Calculated properties

Task: estimate the r2SCAN+U result for Sr₁₀Mg₂Fe₃Mo₅O₃₀ (P1̄, #2).
Answer: conduction-band density-of-states effective mass 5.3 mₑ, conduction-band effective DOS at 300 K 3e+20 cm⁻³, separation between the lowest conduction band and the next one of the same spin 0.14 eV, hole effective mass m_p* 38 mₑ, valence band DOS mass 10 mₑ and effective density of states in the valence band at 300 K 7.9e+20 cm⁻³

Task: estimate the r2SCAN result for ScAl2F9 (P-3m1).
Answer: magnitude of the Al quadrupole coupling constant 0.485 MHz and highest Al NQR frequency 0.145 MHz

Q: What does r2SCAN give for ScIrZn₂ (Pmmn, #59)?
A: The DOS at the Fermi level (SOC included) is 0.43 per eV per atom and the atomization energy per atom with SOC is 3.92 eV per atom.

Q: What does r2SCAN give for La₂MnGa₆ (Fm3̄m, #225)?
A: The La 5d projected DOS at the Fermi level (states/eV per La atom) is 0.47, the La 4f projected DOS at the Fermi level (states/eV per La atom) is 0.088, the Mn 3d projected DOS at the Fermi level (states/eV per Mn atom) is 0.40, the Ga 4s projected DOS at the Fermi level (states/eV per Ga atom) is 0.031 and the Ga 4p projected DOS at the Fermi level (states/eV per Ga atom) is 0.20.

Q: What does HSE06 give for Li₄RuTcO₆ (C2, #5)?
A: The theoretical band-gap energy is 2.13 eV.

Task: estimate the r2SCAN+rVV10 result for LiPbAcTe₃ (P2₁/m, #11).
Answer: volume per atom 33.9 Å³ per atom

Q: What does r2SCAN+rVV10 give for COS (carbonyl sulfide) (R3m, #160)?
A: The energy above the convex hull is 162 meV per atom, the cohesive energy is 5.07 eV per atom and the crystal density is 1.64 g cm⁻³.

Task: estimate the r2SCAN result for RhNb3S6 (P6322).
Answer: number of electrons in occupied 4d states per Rh atom 7.9, occupied Rh 4d band centre relative to E_F -3.36 eV, number of electrons in occupied 4d states per Nb atom 4.2, number of electrons in occupied 3p states per S atom 4.4 and occupied S 3p band centre relative to E_F -4.47 eV

Q: What does r2SCAN give for NbB₃ (C2/c, #15)?
A: The CIE 1976 lightness is 79, the a* (CIELAB colour) is 0.00, the yellowness (b*) is 7 and the C*_ab is 7.

Task: estimate the r2SCAN+rVV10 result for Fr₃PaSe₄ (Cmmm, #65).
Answer: number of electrons in occupied 6d states per Pa atom 2.7, number of electrons in occupied 5f states per Pa atom 1.7, occupied Pa 5f band center relative to the valence band maximum -1.00 eV, number of electrons in occupied 4p states per Se atom 4.7 and occupied Se 4p band center relative to the valence band maximum -1.47 eV

Q: What does r2SCAN give for Y₃Ga₂Ge₃ (I4cm, #108)?
A: The number of electrons in occupied 4s states per Ge atom is 1.3, the occupied Ge 4s band centre relative to E_F is -8.38 eV, the number of electrons in occupied 4p states per Ge atom is 2.9 and the occupied Ge 4p band centre relative to E_F is -2.50 eV.

Q: What does r2SCAN give for V₅GeB₂ (I4/mcm, #140)?
A: The V_zz at the Ge nucleus is 3.05 ×10²¹ V/m², the EFG asymmetry parameter η at the Ge site is 0.00, the magnitude of the Ge quadrupole coupling constant is 14.5 MHz, the highest Ge NQR frequency is 2.41 MHz, the V_zz at the B nucleus is 0.46 ×10²¹ V/m² and the EFG asymmetry parameter η at the B site is 0.08.

Task: estimate the HSE06 result for Zr2GeSi (Amm2).
Answer: theoretical band-gap energy 0.00 eV

Q: What does r2SCAN with spin–orbit coupling give for LiTi(CO₃)(PO₄) (P2₁, #4)?
A: The spin splitting ΔE_VB is 1 meV and the conduction band spin-splitting energy is 1 meV.

Task: estimate the r2SCAN result for PbHfS3 (Pnma).
Answer: VB1–VB2 splitting 0.00 eV

Q: What does r2SCAN give for LaYGa₂ (Fm3̄m, #225)?
A: The λ at the reflectance dip is 420 nm and the reflectance at the local minimum of the reflection spectrum is 58 %.

Q: What does r2SCAN shifted to the HSE06 gap give for PdPtS2 (Pmmm)?
A: The theoretical energy difference ΔE (absorption onset minus band gap) is 0.30 eV, the direct absorption edge (α = 10 μm⁻¹) is 1.97 eV and the ideal solar conversion efficiency of a 0.5 micron thick PV cell without phonon-assisted absorption is 22.4 %.

Q: What does r2SCAN give for MgHf₅ (P6̄2m, #189)?
A: The DOS at E_F is 0.66 per eV per atom.

Q: What does r2SCAN give for CsCmMo₂O₈ (Pccm, #49)?
A: The effective mass of holes in the a direction is 4.4 mₑ and the hole effective mass along [001] is 43 mₑ.

Task: estimate the r2SCAN result for Sr₃(PO₄)₂ (strontium phosphate) (P2₁/c, #14).
Answer: average Bader charge of Sr 1.68 e, average Bader charge of P 3.86 e and average Bader charge of O -1.60 e

Task: estimate the r2SCAN result for V₅Ge₃ (I4/mcm, #140).
Answer: bulk modulus B 143 GPa

Task: estimate the r2SCAN result for AgAu₂Bi (P4/mmm, #123).
Answer: spectral extent of optical hyperbolicity 0.00 eV and mean imaginary part of the interband dielectric function from 800 to 2500 nm 30

Task: estimate the r2SCAN+rVV10 result for Ca3BiP (P4/mbm).
Answer: avg. Bader vol. (Ca) 16.2 Å³, avg. Bader vol. (Bi) 66.3 Å³ and avg. Bader vol. (P) 39.7 Å³

Task: estimate the r2SCAN result for Sc₄Zn₃Si (R3̄m, #166).
Answer: unscreened Drude plasma energy 3.05 eV, lowest plasmon excitation energy 14.26 eV, fraction of incident sunlight absorbed by an opaque specimen 48 %, visible light transmission (VLT) through a 10 nm film 24 %, spectral extent of optical hyperbolicity 0.00 eV and mean imaginary part of the interband dielectric function from 800 to 2500 nm 23

Q: What does r2SCAN give for Zr₂Pd₂Au (Cmcm, #63)?
A: The λ at the reflectance dip is 420 nm and the reflectance at the local minimum of the reflection spectrum is 40 %.

Q: What does r2SCAN give for ZnGe(PO₄)₂ (C2/m, #12)?
A: The formation energy per atom is -2.12 eV per atom.

Q: What does r2SCAN+rVV10 give for BaPtBi (C2/m)?
A: The DOS at the Fermi level (SOC included) is 0.60 per eV per atom.

Task: estimate the r2SCAN result for Na2Mn2VSe6 (C2/m).
Answer: theoretical E_CBM − E_VBM in the gapped spin channel 1.40 eV

Task: estimate the r2SCAN+U+rVV10 result for KFeRhCl₆ (P312, #149).
Answer: valence-band hole effective mass within the ab plane 26 mₑ and hole effective mass along [001] 43 mₑ

Q: What does r2SCAN+U give for Na₄CoTeO₆ (P2/c, #13)?
A: The elastic shear modulus is 51.4 GPa, the E-modulus is 127 GPa, the Poisson's ratio (μ) is 0.24, the crystal density is 4.48 g cm⁻³, the bulk modulus is 80.0 GPa and the Ranganathan–Ostoja-Starzewski anisotropy index is 0.52.

Q: What does r2SCAN shifted to the HSE06 gap with spin–orbit coupling give for Rb₂BePo₂ (Ibam, #72)?
A: The theoretical energy difference ΔE (absorption onset minus band gap) is 0.09 eV, the direct absorption edge (α = 10 μm⁻¹) is 2.78 eV, the coefficient of direct absorption for 589 nm light is 3.0 per μm and the ideal solar conversion efficiency of a 0.5 micron thick PV cell without phonon-assisted absorption is 25.2 %.

Task: estimate the r2SCAN result for Cs₂AuF₆ (C2/m, #12).
Answer: largest sphere-integrated spin magnetic moment 0.39 μ_B